## Cd2ZrSnO6 (P4/mmm)
MACE-MPA-0 (machine-learned potential) results
formation enthalpy: -1.76 eV atom⁻¹

## NaMgAs (P4/nmm), +1.5% uniaxial strain along [001]
GGA-PBE results
theoretical energy gap: 0.89 eV

## ordered Cd0.25Zn0.75S0.875Se0.125 (P3m1), +1.6% biaxial strain in the (0001) plane
GGA-PBEsol results
volume per atom: 21.3 Å³ per atom

## ordered Hg0.6Zn0.2Cd0.2Se0.2Te0.8 (Cm), +2.4% biaxial strain in the (010) plane, other dimensions held
Stillinger-Weber (force field) results
elastic strain energy: 11.55 meV atom⁻¹
avg. in-plane stress (+ = tension): 2.368 GPa

## ZrS2 (P63mc)
PBE+D3(BJ) results
formation enthalpy: -1.66 eV atom⁻¹
measured: ZrS2 (P-3m1): formation enthalpy -135.3 kcal/mol (298 K)

## YScAl2O6 (I-42m)
GGA-PBE results
hole effective mass (harmonic mean over directions): 1.064 m_e

## Cs6CuZnCl10 (I-42m)
GGA-PBEsol results
net magnetic moment μ: 0.06 μB/atom

## ScMn5Sn2C2 (I4/mmm), -0.75% biaxial strain in the (110) plane
GGA-PBE results
remark: doubtful
density of states within about 0.2 eV of the Fermi energy: 0.778 states/eV per atom

## ordered Ga0.5Al0.5P0.25As0.75 (Cm)
HSE06@PBE results
theoretical minimum direct energy gap: 1.841 eV

## TiSnSi2O8 (C2), on the lattice of SnSi2GeO8
DFT-LDA results
hole effective mass (harmonic mean over directions): 2.662 m_e

## HfZrTiN3 (Imm2)
GGA-PBE results
unit-cell parameter a: 3.169 angstrom
lattice parameter b: 4.480 angstrom
c-axis length: 9.497 angstrom
crystal density: 8.857 g/cm³
⟨d_NN⟩: 2.212 angstrom

## TiW (Cmmm), +3.6% uniaxial strain along [001], other dimensions held
GGA-PBE results
⟨d_NN⟩: 2.771 angstrom
shortest bond length from Ti to its first coordination sphere: 2.771 angstrom
longest Ti–neighbour distance in the first coordination sphere: 2.814 angstrom

## ordered W0.5Mo0.5S0.75Te1.25 (Pm)
DFT-LDA results
remark: doubtful: it includes the strain energy of another functional's geometry
formation enthalpy: -0.49 eV atom⁻¹

## hexagonal boron nitride, +2% biaxial strain in the (0001) plane, other dimensions held
DFT-LDA results
remark: doubtful
hole effective mass (harmonic mean over directions): 0.920 m_e

## Li2SnMoO6 (R-3), -3% biaxial strain in the (0001) plane
PET-OMAD-S (machine-learned potential) results
remark: without LO-TO splitting
highest phonon wavenumber at q = 0 (without LO–TO splitting): 839 cm⁻¹

## TaPtAs2Br2 (Pm), -0.5% uniaxial strain along [010]
PBE+D3(BJ) results
longest Ta–neighbour distance in the first coordination sphere: 2.863 angstrom

## zinc-blende SiGe (F-43m)
r²SCAN results
volume per atom: 21.3 Å³ per atom

## ordered In0.5Ga0.5As (P-4m2), on the lattice of InGaP2
DFT-LDA results
theoretical energy gap: 0.45 eV
measured: In0.5Ga0.5As (alloy): band gap 0.8 eV (polycrystal, 100 K, direct, n = 5e16 to 2.5e18 cm-3, photoconductivity)

## Ge3N4 (P31c), +0.5% biaxial strain in the (0001) plane
DFT-LDA results
unit-cell parameter a: 8.206 angstrom
c-axis length: 5.884 angstrom
crystal density: 5.303 g/cm³
⟨d_NN⟩: 1.823 angstrom
shortest bond length from N to its first coordination sphere: 1.816 angstrom
longest N–neighbour distance in the first coordination sphere: 1.840 angstrom
measured: unstrained Ge3N4 (α, P31c): a = 8.196, c = 5.93 Å, density 5.25 g/cm³

## ordered AlTe0.25Se0.5S0.25 (R3m)
DFT-LDA results
theoretical energy gap: 0.49 eV

## Ba2ZnS3 (P-6)
SevenNet-0 (machine-learned potential) results
formation enthalpy: -1.49 eV atom⁻¹

## ordered Mg0.5Zn0.5Se (R3m)
SevenNet-l3i5 (machine-learned potential) results
B_0: 47 GPa

## SnZnO2 (P4mm)
DFT-LDA results
formation enthalpy: -1.33 eV atom⁻¹

## W2C (P-31m), +1.5% biaxial strain in the (0001) plane
GGA-PBE results
volume per atom: 12.8 Å³ per atom